DFT results

Within rev-vdW-DF2, subsurface interstitial H under the Co/Si-terminated CoSi(100) surface (the most weakly bound atom of an adsorbed layer of 10.3 H atoms/nm² (8 per cell), with the others left on the surface, most stable site 2.15 to 4.3 Å deep) (remark: metastable, as a structure with two adatoms bonded lies lower) is found to have a smallest of the three hydrogen vibration frequencies in the rigid-lattice approximation of 1024 1/cm, a vibrational wavenumber of H in the frozen host (intermediate mode of three) of 1129 1/cm and a H vibrational frequency (highest of three modes, frozen lattice) of 1152 1/cm. Within rev-vdW-DF2, an interstitial H atom beneath the Cu(111) surface (the most weakly bound atom of an adsorbed layer of 9.9 H atoms/nm² (5 per cell), with the others left on the surface, most stable site 2.15 to 4.3 Å deep) is found to have a smallest of the three hydrogen vibration frequencies in the rigid-lattice approximation of 653 1/cm, a vibrational wavenumber of H in the frozen host (intermediate mode of three) of 665 1/cm and a H vibrational frequency (highest of three modes, frozen lattice) of 715 1/cm. Within rev-vdW-DF2, the TS geometry for migration of atomic hydrogen into the Al3Ta(110) surface terminated by Al (1.4 H atoms/nm², between its most stable site on the surface and that up to 2.15 Å deep) is found to have a lower frequency of the two H modes orthogonal to the reaction coordinate in a rigid host of 1297 1/cm and a ν⊥(H) (higher of two modes perpendicular to the path, fixed host) of 1816 1/cm. the H adatom on the mixed Co/Si-terminated CoSi2(110) surface (1.2 H atoms/nm², most stable site) was studied in rev-vdW-DF2, where its smallest of the three hydrogen vibration frequencies in the rigid-lattice approximation equals 467 1/cm, its vibrational wavenumber of H in the frozen host (intermediate mode of three) equals 1068 1/cm and its H vibrational frequency (highest of three modes, frozen lattice) equals 1393 1/cm. Within rev-vdW-DF2, the transition state for diffusion of H into the Si-terminated tetragonal MoSi2(112) surface (the most weakly bound atom of an adsorbed layer of 9.7 H atoms/nm² (8 per cell), with the others left on the surface, between its most stable site up to 2.15 Å deep and that 2.15 to 4.3 Å deep) is found to have a lower frequency of the two H modes orthogonal to the reaction coordinate in a rigid host of 743 1/cm and a ν⊥(H) (higher of two modes perpendicular to the path, fixed host) of 1485 1/cm. Within rev-vdW-DF2, atomic H on the stepped Ru(10-15) surface (1.0 H atoms/nm², most stable site) is found to have a smallest of the three hydrogen vibration frequencies in the rigid-lattice approximation of 352 1/cm, a vibrational wavenumber of H in the frozen host (intermediate mode of three) of 1054 1/cm and a H vibrational frequency (highest of three modes, frozen lattice) of 1298 1/cm. the transition state for diffusion of H into the ferromagnetic Co(0001) surface (2.1 H atoms/nm², between its most stable site up to 2.15 Å deep and that 2.15 to 4.3 Å deep) was studied in rev-vdW-DF2, where its lower frequency of the two H modes orthogonal to the reaction coordinate in a rigid host equals 1763 1/cm and its ν⊥(H) (higher of two modes perpendicular to the path, fixed host) equals 1770 1/cm. one hydrogen atom introduced into the amorphous WN structure (in one cell, at the most stable site, with nearby atoms N 1.03, N 2.33, N 2.40 Å away) was studied in r2SCAN (remark: a learned potential made the glass), where its lowest of the three local vibrational mode (LVM) frequencies of H in the frozen host equals 800 1/cm, its frequency of the second-lowest of the three hydrogen vibrational modes with the host held fixed equals 995 1/cm and its H vibrational frequency (frozen host, highest of three modes) equals 3265 1/cm. Within rev-vdW-DF2, an interstitial H atom beneath the Rh(110) surface (1.6 H atoms/nm², most stable site up to 2.15 Å deep) is found to have a smallest of the three hydrogen vibration frequencies in the rigid-lattice approximation of 596 1/cm, a vibrational wavenumber of H in the frozen host (intermediate mode of three) of 720 1/cm and a H vibrational frequency (highest of three modes, frozen lattice) of 976 1/cm. the transition state for diffusion of H into the Ni-terminated δ-Ni2Si(100) surface (axes b < a < c, 1.9 H atoms/nm², between its most stable site up to 2.15 Å deep and that 2.15 to 4.3 Å deep) was studied in rev-vdW-DF2, where its lower frequency of the two H modes orthogonal to the reaction coordinate in a rigid host equals 920 1/cm and its ν⊥(H) (higher of two modes perpendicular to the path, fixed host) equals 1862 1/cm. Within rev-vdW-DF2, subsurface interstitial H under the Mo(110) surface (the most weakly bound atom of an adsorbed layer of 10.7 H atoms/nm² (6 per cell), with the others left on the surface, most stable site 2.15 to 4.3 Å deep) is found to have a smallest of the three hydrogen vibration frequencies in the rigid-lattice approximation of 1014 1/cm, a vibrational wavenumber of H in the frozen host (intermediate mode of three) of 1477 1/cm and a H vibrational frequency (highest of three modes, frozen lattice) of 1514 1/cm. one hydrogen atom introduced into the amorphous WSi2 structure (in one cell, at the most stable site, with nearby atoms W 1.78, Si 1.79, Si 2.55 Å away) was studied in r2SCAN (remark: a learned potential made the glass), where its lowest of the three local vibrational mode (LVM) frequencies of H in the frozen host equals 682 1/cm, its frequency of the second-lowest of the three hydrogen vibrational modes with the host held fixed equals 840 1/cm and its H vibrational frequency (frozen host, highest of three modes) equals 1616 1/cm. Within rev-vdW-DF2, subsurface interstitial H under the Nb(110) surface (1.6 H atoms/nm², most stable site up to 2.15 Å deep) is found to have a smallest of the three hydrogen vibration frequencies in the rigid-lattice approximation of 1025 1/cm, a vibrational wavenumber of H in the frozen host (intermediate mode of three) of 1367 1/cm and a H vibrational frequency (highest of three modes, frozen lattice) of 1543 1/cm. one hydrogen atom introduced into the amorphous Ta50N32O18 structure (in one cell, at the most stable site, with nearby atoms Ta 2.00, Ta 2.03, Ta 2.03 Å away) was studied in r2SCAN (remark: a learned potential made the glass), where its lowest of the three local vibrational mode (LVM) frequencies of H in the frozen host equals 830 1/cm, its frequency of the second-lowest of the three hydrogen vibrational modes with the host held fixed equals 1216 1/cm and its H vibrational frequency (frozen host, highest of three modes) equals 1390 1/cm. Within r2SCAN, one hydrogen atom introduced into the amorphous Cu50Zr50 structure (in one cell, at the most stable site, with nearby atoms Zr 2.03, Zr 2.06, Zr 2.08, Zr 2.09 Å away) (remark: a learned potential made the glass) is found to have a lowest of the three local vibrational mode (LVM) frequencies of H in the frozen host of 1062 1/cm, a frequency of the second-lowest of the three hydrogen vibrational modes with the host held fixed of 1108 1/cm and a H vibrational frequency (frozen host, highest of three modes) of 1261 1/cm. subsurface interstitial H under the Ir(111) surface (1.7 H atoms/nm², most stable site up to 2.15 Å deep) was studied in rev-vdW-DF2, where its smallest of the three hydrogen vibration frequencies in the rigid-lattice approximation equals 831 1/cm, its vibrational wavenumber of H in the frozen host (intermediate mode of three) equals 836 1/cm and its H vibrational frequency (highest of three modes, frozen lattice) equals 1586 1/cm. Within rev-vdW-DF2, an interstitial H atom beneath the Pd(100) surface (1.6 H atoms/nm², most stable site up to 2.15 Å deep) is found to have a smallest of the three hydrogen vibration frequencies in the rigid-lattice approximation of 746 1/cm, a vibrational wavenumber of H in the frozen host (intermediate mode of three) of 926 1/cm and a H vibrational frequency (highest of three modes, frozen lattice) of 1126 1/cm. H at a subsurface interstitial site of the Ni/Si-terminated NiSi(010) surface (axes b < a < c, 1.7 H atoms/nm², most stable site 2.15 to 4.3 Å deep) was studied in rev-vdW-DF2, where its smallest of the three hydrogen vibration frequencies in the rigid-lattice approximation equals 590 1/cm, its vibrational wavenumber of H in the frozen host (intermediate mode of three) equals 767 1/cm and its H vibrational frequency (highest of three modes, frozen lattice) equals 1087 1/cm. Within r2SCAN, one hydrogen atom introduced into the amorphous Ta36Si14N50 structure (in one cell, at the most stable site, with nearby atoms Ta 1.83, Ta 1.90, N 2.24 Å away) (remark: a learned potential made the glass) is found to have a lowest of the three local vibrational mode (LVM) frequencies of H in the frozen host of 915 1/cm, a frequency of the second-lowest of the three hydrogen vibrational modes with the host held fixed of 1295 1/cm and a H vibrational frequency (frozen host, highest of three modes) of 1755 1/cm. Within r2SCAN, one hydrogen atom introduced into the amorphous TiN structure (in one cell, at the most stable site, with nearby atoms Ti 1.85, Ti 1.90, Ti 1.91 Å away) (remark: a learned potential made the glass) is found to have a lowest of the three local vibrational mode (LVM) frequencies of H in the frozen host of 1097 1/cm, a frequency of the second-lowest of the three hydrogen vibrational modes with the host held fixed of 1250 1/cm and a H vibrational frequency (frozen host, highest of three modes) of 1491 1/cm. Within rev-vdW-DF2, the saddle point for H migration into the Pt(111) surface (the most weakly bound atom of an adsorbed layer of 14.8 H atoms/nm² (7 per cell), with the others left on the surface, between its most stable site up to 2.15 Å deep and that 2.15 to 4.3 Å deep) is found to have a lower frequency of the two H modes orthogonal to the reaction coordinate in a rigid host of 1356 1/cm and a ν⊥(H) (higher of two modes perpendicular to the path, fixed host) of 1361 1/cm. interstitial H in the subsurface of Si-terminated PtSi(011) (axes b < a < c, 1.3 H atoms/nm², most stable site 2.37 to 4.73 Å deep) was studied in rev-vdW-DF2, where its smallest of the three hydrogen vibration frequencies in the rigid-lattice approximation equals 295 1/cm, its vibrational wavenumber of H in the frozen host (intermediate mode of three) equals 479 1/cm and its H vibrational frequency (highest of three modes, frozen lattice) equals 1524 1/cm. the TS geometry for migration of atomic hydrogen into the IrSi(011) surface terminated by Si (axes b < a < c, the most weakly bound atom of an adsorbed layer of 10.2 H atoms/nm² (8 per cell), with the others left on the surface, between its most stable site on the surface and that up to 2.15 Å deep) was studied in rev-vdW-DF2, where its lower frequency of the two H modes orthogonal to the reaction coordinate in a rigid host equals 1390 1/cm and its ν⊥(H) (higher of two modes perpendicular to the path, fixed host) equals 1684 1/cm. one hydrogen atom introduced into the amorphous Ni50Zr50 structure (in one cell, at the most stable site, with nearby atoms Zr 2.05, Zr 2.08, Zr 2.10, Zr 2.19 Å away) was studied in r2SCAN (remark: a learned potential made the glass), where its lowest of the three local vibrational mode (LVM) frequencies of H in the frozen host equals 936 1/cm, its frequency of the second-lowest of the three hydrogen vibrational modes with the host held fixed equals 1139 1/cm and its H vibrational frequency (frozen host, highest of three modes) equals 1214 1/cm. the transition state for diffusion of H into the Si-terminated tetragonal WSi2(112) surface (the most weakly bound atom of an adsorbed layer of 9.7 H atoms/nm² (8 per cell), with the others left on the surface, between its most stable site on the surface and that up to 2.15 Å deep) was studied in rev-vdW-DF2, where its lower frequency of the two H modes orthogonal to the reaction coordinate in a rigid host equals 865 1/cm and its ν⊥(H) (higher of two modes perpendicular to the path, fixed host) equals 1966 1/cm. Within r2SCAN, an extra H atom in amorphous Ta4N5 (in one cell, at the most stable site, with nearby atoms Ta 2.01, Ta 2.24, Ta 2.31 Å away) (remark: a learned potential made the glass) is found to have a lowest of the three local vibrational mode (LVM) frequencies of H in the frozen host of 730 1/cm, a frequency of the second-lowest of the three hydrogen vibrational modes with the host held fixed of 903 1/cm and a H vibrational frequency (frozen host, highest of three modes) of 1175 1/cm. the TS geometry for migration of atomic hydrogen into the NiSi2(111) surface terminated by Si (the most weakly bound atom of an adsorbed layer of 9.8 H atoms/nm² (5 per cell), with the others left on the surface, between its most stable site up to 2.58 Å deep and that 2.58 to 5.16 Å deep) was studied in rev-vdW-DF2, where its lower frequency of the two H modes orthogonal to the reaction coordinate in a rigid host equals 1265 1/cm and its ν⊥(H) (higher of two modes perpendicular to the path, fixed host) equals 1397 1/cm. the H adatom on the mixed Al/Ir-terminated IrAl(110) surface (2.0 H atoms/nm², most stable site) was studied in rev-vdW-DF2, where its smallest of the three hydrogen vibration frequencies in the rigid-lattice approximation equals 230 1/cm, its vibrational wavenumber of H in the frozen host (intermediate mode of three) equals 514 1/cm and its H vibrational frequency (highest of three modes, frozen lattice) equals 2052 1/cm.